We ran optB88-vdW//r2SCAN+rVV10 on H2O adsorbed on a full inhibitor layer of trimethoxy(phenyl)silane (bound by SiPh(OMe)3 → SiC9H13O3* + ½ H2; 1.3 per nm²) on clean (110) surface of tungsten (in-plane cell area 1.48 nm²) (remark: r2SCAN+rVV10 missed its lab check on layers' densities and losses; includes a rearrangement of the surface; some of the layer's molecules broke further as it was packed) and found that its molecular adsorption energy (negative if bound) is -0.84 eV.